First-principles data

| compound | space group | functional | result |
|---|---|---|---|
| orthorhombic MnSbTe3 | Pnma | r2SCAN+rVV10 | occupation n_3d per Mn atom 5.4; barycentre of the filled part of the Mn 3d band referenced to the Fermi energy -3.58 eV; occupation n_5s per Sb atom 1.9; barycentre of the filled part of the Sb 5s band referenced to the Fermi energy -9.24 eV; occupation n_5p per Sb atom 2.8; occupation n_5s per Te atom 1.9 |
| orthorhombic CuRhGeS4 | Imma | r²SCAN | occupation n_4p per Ge atom 2.1; occupation n_3p per S atom 4.5; band center ε_3p − E_VBM of occupied S states -3.76 eV |
| monoclinic Rb2LaAcSe4 | P2/m | r2SCAN+rVV10 | occupation n_4p per Rb atom 6.0; band center ε_4p − E_VBM of occupied Rb states -9.99 eV; occupation n_5d per La atom 1.7; occupation n_4f per La atom 0.2; band center ε_4f − E_VBM of occupied La states -0.51 eV; occupation n_6d per Ac atom 1.8 |
| orthorhombic Y6Pd5Sn | Cmmm | r²SCAN | occupation n_4d per Y atom 2.0; barycentre of the filled part of the Y 4d band referenced to the Fermi energy -2.34 eV; occupation n_4d per Pd atom 9.3; barycentre of the filled part of the Pd 4d band referenced to the Fermi energy -3.26 eV; occupation n_5s per Sn atom 1.3; barycentre of the filled part of the Sn 5s band referenced to the Fermi energy -7.80 eV |
| rhombohedral Pb3HgO3 | R-3 | r2SCAN+rVV10 | occupation n_2p per O atom 4.9; band center ε_2p − E_VBM of occupied O states -2.30 eV |
| orthorhombic Y2Co2NiB6 | Cmmm | r²SCAN | occupation n_4d per Y atom 2.0; barycentre of the filled part of the Y 4d band referenced to the Fermi energy -3.50 eV; occupation n_3d per Co atom 7.8; barycentre of the filled part of the Co 3d band referenced to the Fermi energy -1.81 eV; occupation n_3d per Ni atom 8.7; barycentre of the filled part of the Ni 3d band referenced to the Fermi energy -2.35 eV |
| monoclinic Li15(NH)7(NH2) | Pc | r²SCAN | occupation n_2p per N atom 4.7; band center ε_2p − E_VBM of occupied N states -1.92 eV; occupation n_1s per H atom 0.4; band center ε_1s − E_VBM of occupied H states -5.05 eV |
| monoclinic RbKTeSe4 | Cm | r2SCAN+rVV10 | occupation n_4p per Rb atom 6.0; band center ε_4p − E_VBM of occupied Rb states -10.82 eV; occupation n_3p per K atom 6.0; band center ε_3p − E_VBM of occupied K states -13.86 eV; occupation n_5s per Te atom 1.9; band center ε_5s − E_VBM of occupied Te states -10.76 eV |